| crystal | symmetry | case | method | first-shell Si bond distance (max.) [Å] | strain perpendicular to the (001) plane [%] |
|---|---|---|---|---|---|
| orthorhombic chromium disilicide | Fddd | +1% biaxial strain in the (001) plane | DFT-HSE06 | 2.555 | -0.886 |